Simulation summary

Within WC, the (1 1 0) surface of B₂NP (Pmc2₁) (5.0 Å film) is found to have an electron affinity of 3.24 eV.
Within r²SCAN+D3(BJ), a sheet of ZrSnS4 (P21/m) (1 layer) is found to have an electron affinity of 5.29 eV.
Within HISS, the (010) surface of AgGaSTe (Cc) (4.2 Å film) is found to have an electron affinity of 3.23 eV.
Within PBEsol, a slab cut parallel to the (101̄1) plane of aluminum phosphide AlP₃ (about 10 Å thick) is found to have an electron affinity of 4.06 eV.
Within HSE12s, the (112̄0) surface of BeSe₂TeZn₂ (P3m1) (4.0 Å film) is found to have an electron affinity of 2.78 eV.
Within HSE06, the (010) surface of InAl3P4 (Cm) (7.9 Å film) is found to have an electron affinity of 3.55 eV.
Within rVV10, a sheet of TeAsI (P21/m) (1 layer) is found to have an electron affinity of 4.48 eV.
The (1 0 0) surface of Cd₃S₃Se₂Zn₂ (Imm2) (6.0 Å film) was studied in HSE06, where its electron affinity equals 3.68 eV.
Within vdW-DF-cx, a slab cut parallel to the (010) plane of AgFO (about 10 Å thick (on the ordered crystal's own axes)) (remark: doubtful: the cell's symmetry or starting geometry may have kept it from a lower structure) is found to have an electron affinity of 5.39 eV.
Within TM, an atomically thin sheet of Hf₂PtS₃Se₃ is found to have an electron affinity of 4.70 eV.
An As-on-S substitution (As_S) (site 3 of 3) in a sheet of indium sulfide In₂S₃ (1 in 12) was studied in LDA (remark: doubtful), where its electron affinity equals 5.65 eV.
The (010) surface of Ge6SiC (Cm) (3.8 Å film) was studied in HISS, where its electron affinity equals 4.19 eV.
Within WC, S substituting for Te (site 1 of 3) in a sheet of WMoSeTe3 (1 in 18) (remark: doubtful) is found to have an electron affinity of 3.96 eV.
Within r²SCAN+rVV10, the (100) surface of SrV3O8 (C2/m) (4.3 Å film) is found to have an electron affinity of 5.60 eV.
Within LDA, a sheet of Zr2Se3Te (Cc) (1 layer) is found to have an electron affinity of 5.26 eV.
The (112̄0) surface of BaOSZn (P3m1) (6.0 Å film) was studied in HSE12, where its electron affinity equals 1.52 eV.
Within HSEsol, a (100) film of RbIn4I5 (about 11 Å thick ({310} on the underlying cubic axes)) is found to have an electron affinity of 2.54 eV.
Within r²SCAN+rVV10, the (1 0 0) surface of barium nickel oxide BaNiO₂ (Cmcm) (14.1 Å film) is found to have an electron affinity of 3.03 eV.
Within PBEsol, the (1 0 0) surface of AsGaIn₂P₂ (I4̄m2) (4.1 Å film) is found to have an electron affinity of 3.93 eV.
Within vdW-DF3-opt2, the (11-20) surface of NaGaSi (P63/mmc) (8.2 Å film) is found to have an electron affinity of 3.79 eV.
The (0 0 1) surface of CuO₈P₂Zn₂ (P1̄) (12.3 Å film) was studied in HSE06, where its electron affinity equals 4.86 eV.
The (0 1 0) surface of magnesium cadmium zinc telluride MgCdZnTe₃ (Imm2) (11.2 Å film) was studied in mTASK, where its electron affinity equals 2.52 eV.
Within r²SCAN+D4, an atomically thin sheet of barium bismuth fluoride BaBi₂F₁₂ (P1̄) (1 layer) is found to have an electron affinity of 7.33 eV.
Within r2SCAN, the (0 1 0) surface of BaBr₂HgO₂Pb (Cm) (8.2 Å film) is found to have an electron affinity of 2.20 eV.
Within HSEsol, the (0 1 0) surface of HKO (P2₁/c) (3.9 Å film) is found to have an electron affinity of 0.82 eV.
The (100) surface of InAl4As3Sb2 (C2) (9.4 Å film) was studied in HSE06, where its electron affinity equals 4.10 eV.
An atomically thin sheet of Se₂Te was studied in HISS, where its electron affinity equals 5.13 eV.
A S-on-Se substitution (S_Se) in a sheet of SeSi₂ (1 in 16) was studied in HISS, where its electron affinity equals 4.51 eV.
Within PBEsol, the (1 0 0) surface of Br₂Cl₂MgRb₂ (I4/mmm) (12.5 Å film) is found to have an electron affinity of 1.97 eV.
The (1 1 1) surface of rubidium zirconium bromide Rb₂ZrBr₆ (Fm3̄m) (12.3 Å film) was studied in r2SCAN, where its electron affinity equals 3.45 eV.
The (0 1 0) surface of ClF₂GeRb (P2₁/m) (9.0 Å film) was studied in optB88-vdW, where its electron affinity equals 2.31 eV.
Within rev-vdW-DF2, an atomically thin sheet of InO₃Sb (R3̄) (2 layers) is found to have an electron affinity of 2.59 eV.